Calculations on Lu replacing Hf adjacent to Y replacing Hf in monoclinic HfO₂ (P2₁/c) (charge state -1, total spin 1/2, approximate point group C1) with r2SCAN on HSE06 geometries (remark: this charge is never the stable one) yield a total spin-up minus spin-down population of the Hf atoms of -0.03 electrons, a total spin-up minus spin-down population of the Lu atoms of 0.01 electrons, a total spin-up minus spin-down population of the O atoms of 1.02 electrons and a total spin-up minus spin-down population of the Y atoms of -0.01 electrons.